When the etch step (*O)(*Si)(*SiH)SiH + HCl(g) → (*Si)(*SiH)SiHCl + *OH (HCl breaking the Si-O back bond; O inserted in one of its back bonds) on Si(100)-(2×1):H with one H per dimer atom (1.18 nm² surface cell) is calculated with transition-state theory on HSE06-D3(BJ)//r²SCAN+rVV10 with a CCSD(T) cluster correction (remark: r2SCAN+rVV10 missed its lab check on barriers), the log10 of the forward rate per vacant site (s⁻¹) from the gas at a reactant partial pressure of 1 Torr and 25 °C is -14.3, the log10 of the forward rate per vacant site (s⁻¹) from the gas at a reactant partial pressure of 1 Torr and 250 °C is -7.1, the log10 of the forward rate per vacant site (s⁻¹) from the gas at a reactant partial pressure of 1 Torr and 600 °C is -3.2, the log10 of the forward rate constant (s⁻¹) at 25 °C, starting from the adsorbed reactant is -9.2, the log10 of the forward rate constant (s⁻¹) at 250 °C, starting from the adsorbed reactant is -0.2 and the log10 of the forward rate constant (s⁻¹) at 600 °C, starting from the adsorbed reactant is 4.6.